Simulation summary

Compound; Symmetry; Functional; Remark; Result
C9H7ClN2O2; P-1, #2; r2SCAN+rVV10; -; heat of formation 0.02 eV/atom
Ba7Br2Cl12; P-6; r2SCAN+rVV10; -; "occupation n_5p per Ba atom 6.0; occupied Ba 5p band center relative to the valence band maximum -10.56 eV; occupation n_4p per Br atom 5.8; occupied Br 4p band center relative to the valence band maximum -0.41 eV; occupation n_3p per Cl atom 5.8; occupied Cl 3p band center relative to the valence band maximum -1.22 eV"
HfZr3Si4; Pm; DFT-r2SCAN; -; "optical dielectric constant (real part, 633 nm) 0.83; imaginary part of the dielectric function at 633 nm 19"
Cr3RbO5; C2/m, #12; r2SCAN+U; -; "occupation n_4p per Rb atom 5.9; occupied Rb 4p band center relative to the valence band maximum -10.46 eV; occupation n_3d per Cr atom 4.1; occupied Cr 3d band center relative to the valence band maximum -2.48 eV; occupation n_2p per O atom 5.0; occupied O 2p band center relative to the valence band maximum -3.68 eV"
PdNiF6; Fm-3m, #225; r2SCAN+U; -; average electron effective mass 1.30 m_0
LiCs2P; Cmcm, #63; r2SCAN+rVV10; -; "formation energy relative to the convex hull 0.0 meV atom⁻¹; E_coh per atom 2.20 eV/atom; crystallographic density Dx 3.67 g/cm3"
Pt2Hf2Ca; I4/mmm, #139; DFT-r2SCAN; metallic, and in good metals electrons carry most of the heat; "B/G 2.83; longitudinal elastic wave velocity (vl) 3.88 km s⁻¹; transverse acoustic velocity 1.90 km s⁻¹; Debye-averaged speed of sound 2.14 km s⁻¹; Debye temperature (ΘD) 225 K; glass limit of κ_lat 0.53 W/(m·K)"
Hf2GeSb; R3m; DFT-r2SCAN; -; DOS at EF with SOC 0.51 per eV per atom
CuPt2Pd; Imma, #74; DFT-r2SCAN; -; "interband ε2 at 0.5 eV 127; interband ε2 at 0.75 eV 59; interband ε2 at 1 eV 37; interband ε2 at 1.25 eV 27; interband ε2 at 1.5 eV 23; interband ε2 at 2 eV 17"
Rb3SeF; Pm-3m; r2SCAN+rVV10; -; heat of formation -1.93 eV/atom
KNb2Cl11; P-1; r2SCAN+rVV10; -; volume per atom 26.4 A^3/atom
ReAcN2H; P4/mmm, #123; DFT-r2SCAN; -; volume per atom 12.5 A^3/atom
P2Te2O9; Cc, #9; DFT-r2SCAN; -; "hole eff. mass (b direction) 2.6 m_0; mh* at 11° from [101] 3.3 m_0; mh* at 21° from [10−1] 5.0 m_0"
Ti2Zn2In; Cmmm; DFT-r2SCAN; -; "Vzz(Ti) -3.96 ×10²¹ V/m²; asymmetry parameter of the electric field gradient at Ti 0.55; unsigned quadrupole coupling constant (QCC) of Ti 23.7 MHz; highest-frequency Ti NQR line 4.91 MHz; Vzz(Zn) 3.80 ×10²¹ V/m²; asymmetry parameter of the electric field gradient at Zn 0.70"
C16H13Cl2FN2OS; P-1, #2; r2SCAN+rVV10; -; "distance between the nearest carbon and hydrogen atoms 1.08 Å; distance between the nearest carbon and oxygen atoms 1.23 Å; distance between the nearest carbon and nitrogen atoms 1.30 Å; distance between the nearest carbon and fluorine atoms 1.34 Å; dNN(N–N) 1.36 Å; dNN(C–C) 1.37 Å"
Mo2WV2; C2/m, #12; DFT-r2SCAN; -; "average V Bader charge 0.67 e; average W Bader charge -0.54 e; average Mo Bader charge -0.40 e"
CoPaLi2H8; P2/m, #10; DFT-r2SCAN; -; "reflectivity (450 nm) 18 %; reflectivity (550 nm) 13 %; reflectivity (633 nm) 11 %; reflectivity (650 nm) 12 %"
AlNi5; P-62m, #189; DFT-r2SCAN; -; "Vzz(Al) 0.42 ×10²¹ V/m²; asymmetry parameter of the electric field gradient at Al 0.00; unsigned quadrupole coupling constant (QCC) of Al 1.48 MHz; highest-frequency Al NQR line 0.444 MHz"
ScLa2P3; P-3m1, #164; DFT-r2SCAN; -; "ratio of absorption cross-section to particle volume for a small sphere suspended in water at wavelengths of 400 to 700 nm 11 μm²/μm³; ratio of absorption cross-section to particle volume for a small sphere suspended in water at wavelengths of 700 to 1350 nm 4.5 μm²/μm³"
Ir4Sr7O19; P-1, #2; DFT-r2SCAN; -; "average Sr Bader charge 1.65 e; average Ir Bader charge 2.24 e; average O Bader charge -1.08 e"
Cu4BaP10; R3m, #160; DFT-r2SCAN; -; "density-of-states mass of conduction electrons 0.20 m_0; NC (300 K) 2.3e+18 per cm³; energy difference between the first and second conduction bands 0.89 eV; effective mass (holes) 0.47 m_0; mdh* 0.45 m_0; effective DOS Nv (T = 300 K) 7.7e+18 per cm³"
BiPdSnO6; P-31c; DFT-r2SCAN; -; calculated E_gap with SO coupling 0.00 eV
Cu3Ni; P-6m2, #187; DFT-r2SCAN; -; "elastic stiffness constant C11 282 GPa; elastic stiffness constant C12 153 GPa; elastic stiffness constant C13 102 GPa; elastic stiffness constant C33 316 GPa; elastic stiffness constant C44 49.2 GPa"
HfTeSe4; C2/m, #12; r2SCAN+rVV10; -; "G 21.5 GPa; Young's modulus 52.6 GPa; Poisson's ratio (μ) 0.23; crystallographic density Dx 6.44 g/cm3; bulk modulus B 25.8 GPa; universal anisotropy index A^U 3.4"
C6H16CdN2O11; C2/c; r2SCAN+rVV10; -; "G 10.1 GPa; Young's modulus 26.2 GPa; Poisson's ratio (μ) 0.30; crystallographic density Dx 2.18 g/cm3; bulk modulus B 18.8 GPa; universal anisotropy index A^U 1.0"
Ni2La2GeP; P-6m2, #187; DFT-r2SCAN; -; "reflectivity (450 nm) 41 %; reflectivity (550 nm) 43 %; reflectivity (633 nm) 44 %; reflectivity (650 nm) 43 %"
In4TiMg2; I4/mmm, #139; DFT-r2SCAN; -; "interband ε2 at 3 eV 18; interband ε2 at 5 eV 5.3"
Pt2CoGe4; C2/m, #12; DFT-r2SCAN; -; volume per atom 16.0 A^3/atom
Mn3LiFr2F12; R-3, #148; r2SCAN+U; -; average electron effective mass 5.80 m_0
AgRbH2Cl4; I222, #23; r2SCAN+rVV10; -; "average Rb Bader charge 0.87 e; average Ag Bader charge 0.59 e; average H Bader charge 0.42 e; average Cl Bader charge -0.58 e"
Al3Hf2Sc3; Immm, #71; DFT-r2SCAN; metallic, and in good metals electrons carry most of the heat; "B/G 2.09; longitudinal elastic wave velocity (vl) 4.98 km s⁻¹; transverse acoustic velocity 2.69 km s⁻¹; Debye-averaged speed of sound 3.00 km s⁻¹; Debye temperature (ΘD) 328 K; glass limit of κ_lat 0.78 W/(m·K)"
IrNiNb; P6_3/mmc, #194; DFT-r2SCAN; -; volume per atom 14.0 A^3/atom